Task: estimate the hybrid DFT (HSE06) result for Lu2NbVO8 [C2, monoclinic] (remark: doubtful: it includes the strain energy of another functional's geometry).
Answer: energy of mixing from LuNbO4 and LuVO4 in the C2/c structure 8.377 meV/atom